Rb3SbH2 in P-1, no. 2 | r²SCAN+rVV10 | NN Sb–H separation 1.74 angstrom | NN Rb–H separation 2.92 angstrom
Mg3Rh2Pt in P-3m1, no. 164 | r2SCAN | unscreened plasma frequency 5.96 eV | rms Fermi velocity ⟨v_F²⟩^(1/2) 7.45 ×10⁵ m/s | ρλ 10.9 ×10⁻¹⁶ Ω m² | min. plasma freq. 5.63 eV | plasma frequency along the direction where it is highest 6.12 eV | figure of merit ρλ along the optimal transport axis 10.4 ×10⁻¹⁶ Ω m²
Pb2CuCl6 in P21/c, no. 14 | r²SCAN+U+rVV10 | NN Cu–Cl separation 2.29 angstrom | NN Pb–Cl separation 2.85 angstrom
C8H8Br2F2 in P21/c | r²SCAN+rVV10 | occupation n_2p per C atom 2.7 | occupied C 2p band center relative to the valence band maximum -4.13 eV | occupation n_1s per H atom 0.7 | occupied H 1s band center relative to the valence band maximum -4.64 eV | occupation n_4p per Br atom 5.1 | occupied Br 4p band center relative to the valence band maximum -1.63 eV